Q: What does DFT-HSE06 give for C4H7BrINO2 [Cc]?
A: The crystal density is 1.946 g/cm³, the mean nearest-neighbour distance is 1.314 Å, the a is 15.82 Å, the lattice parameter b is 6.027 Å, the lattice constant c is 12.98 Å and the β (conventional cell) is 121.9 deg.

Q: What does r²SCAN+rVV10 give for Hf4TiSe5Te5 [P3m1] (+1.5% uniaxial strain along [1-100])?
A: The cell volume per atom is 27.6 Å3/atom.

Task: estimate the PBE+U result for LaMnWO6 [Cc].
Answer: highest spin moment of any atom 3.850 Bohr magnetons

Q: What does DFT-r2SCAN give for Ni3In2Bi [P6/mmm]?
A: The cell volume per atom is 17.7 Å3/atom.